Calculated properties

- bare Ru(0001), (1-ethyl-1,4-cyclohexadiene)(ethylbenzene)ruthenium adsorbed on a full inhibitor layer of acetylacetone (enol) (bound by Hacac → C5H7O2* + ½ H2; 2.5 per nm²), less one molecule per cell,, 1.57 nm² cell, gas at 10 Pa: transition-state theory on rev-vdW-DF2//r2SCAN+rVV10 (remark: not checked against measurements; with estimated vibrations) log10 of the equilibrium fractional coverage by the intact molecule, ignoring reactions (250 °C) -6.2